DFT results

Crystal, System, Functional, Remark, "log10 of the backward rate constant in s⁻¹, including ZPE correction, at 125 °C", "log10 of the backward rate constant in s⁻¹, including ZPE correction, at 400 °C"
•Ge≡Ge3 defect near the HfO2/Ge(001) interface, "0.7 Å into the Ge from interface 2, the lower (001) face of Ge against HfO2, total charge +1, reaction: Ge-H → bare Ge + H in a nearby bond", r2SCAN + transition-state theory with a kT/h prefactor, "one path at one site in one model; an end point may not be fully relaxed; the path dips below its end; a carrier stays in the bands, so the reacting atoms have another charge; not checked against measurements", 8.8, 10.7
O vacancy near the amorphous HfO2/amorphous Al2O3 interface, "5.0 Å into the amorphous Al2O3 from interface 1, total charge +2, reaction: H in the O vacancy + H on a nearby anion → the vacancy + H2", HSE06 + transition-state theory with a kT/h prefactor, one path at one site in one model; the vacancy has moved by the end; not checked against measurements, 9.9, 11.4
a regular O atom near the interface of amorphous SiO2 on β-Ga2O3(-201), "0.4 Å into the amorphous SiO2 from interface 1, total charge +1, reaction: O-H → H on another O, sought towards the channel's middle", HISS + transition-state theory with a kT/h prefactor, one path at one site in one model; not checked against measurements, 7.6, 10.0
a Ge dangling bond (backed by three O) near the interface of GeO2 on Ge(001), "3.7 Å into the amorphous GeO2 from interface 2, total charge 0, reaction: Ge• + H2O → Ge-OH + H", HSE06 + transition-state theory with a kT/h prefactor, "one path at one site in one model; the released atom ends up bonded, not free; not checked against measurements", -6.4, 1.7
"threefold-coordinated Si atom bonded to two Si and one O, close to the HfSiO4/Si(001) interface", "0.7 Å into the Si from interface 1, the upper (001) face of Si against HfSiO4, total charge +1, reaction: Si-H + H on an anion → bare Si + H2", r2SCAN + transition-state theory with a kT/h prefactor, one path at one site in one model; the same calculation in HSE06 missed its lab check, 10.6, 11.8
dangling orbital on indium coordinated by two P and one O in the vicinity of the interface that Al2O3 forms with the In-terminated (001) surface of InP, "0.4 Å into the InP from interface 2, the lower cation-terminated (001) face of InP against Al2O3, total charge +1, reaction: In-H → bare In + H in a nearby bond", HSE06 + transition-state theory with a kT/h prefactor, "one path at one site in one model; the atom ends bonded to another, not bare; the bonds that change differ from those named; the products have a lower arrangement; not checked against measurements", 6.2, 9.2
a Si dangling bond (backed by two O and one Si) near the interface of SiO2 on Si(110), "1.4 Å into the amorphous SiO2 from interface 1, total charge 0, reaction: Si• + NH3 → Si-NH2 + H", HISS + transition-state theory with a kT/h prefactor, "one path at one site in one model; the bonds that change differ from those named; the released atom ends up bonded, not free; only one step of a longer route, starting from an intermediate; not checked against measurements", 6.1, 9.1
"threefold-coordinated Si atom bonded to two Si and one O, close to the HfO2/Si(001) interface", "0.4 Å into the Si from interface 1, the upper (001) face of Si against HfO2, total charge 0, reaction: Si• + H2S → Si-SH + H", LC-ωPBE + transition-state theory with a kT/h prefactor, "one path at one site in one model; the bonds that change differ from those named; the released atom ends up bonded, not free; not checked against measurements", 4.6, 8.2